Calculated properties

ωB97M-V//r2SCAN+rVV10 gives the ligand transfer F* + Al(CH3)3 → CH3* + AlF(CH3)2, which hands CH3 to a top Hf atom (originally bonded to 5 F and 1 O) on amorphous HfO2 with 6.7 F per nm² (1.19 nm² cell) (remark: r2SCAN+rVV10 missed its lab check on barriers; a higher saddle may lie on the way; a lower path may exist; one patch of a glass that a learned potential made; the surface is metastable, as it has a lower form) a forward activation barrier starting from the adsorbed reactant of 0.50 eV, a transition state energy with respect to the separated reactants of -0.71 eV, an E$_{a}$,rev (from the adsorbed products) of 0.82 eV and an effective activation energy E$_{a}$,eff (largest uphill climb from any state to a later one, desorption included) of 1.68 eV.
transition-state theory on HSE06//r2SCAN+rVV10 with r2SCAN+rVV10's prefactor predicts that C/AlN(10$\bar{1}$0) (single adatom, bare surface) (remark: the same calculation in r2SCAN+rVV10 missed its lab check on barriers) has a hop frequency per pathway in the second easiest direction at 25 °C of 1.5e-33 s⁻¹, a hop frequency per pathway in the second easiest direction at 100 °C of 2.5e-24 s⁻¹, a hop frequency per pathway in the second easiest direction at 250 °C of 8.4e-14 s⁻¹ and a hop frequency per pathway in the second easiest direction at 400 °C of 5.8e-08 s⁻¹.
ωB97X-D3(BJ) gives the gas-phase addition reaction of MoO$_{2}$Br$_{2}$ with N$_{2}$H$_{4}$ giving MoO(NH$_{2}$NH)(OH)Br$_{2}$ an entropy of activation at 298 K with respect to the free reactants (singlet channel, 1 bar standard state) of -180.8 J/(mol K) and a change in zero-point energy on going from the free reactants to the singlet transition state of -4.3 kJ/mol.
optB88-vdW//r2SCAN+rVV10 predicts that the reaction [C2H3O2]* + MoOCl4 → Cl* + [C2H3O2]MoOCl3* at a full inhibitor layer of acetic acid (bound by AcOH → C2H3O2* + ½ H2; 5.6 per nm²) on bare TiN(100) surface (lateral cell area: 1.78 nm²) (remark: not checked against measurements) has a ΔE$_{rxn}$ (separated reactants → adsorbed products) of -1.44 eV.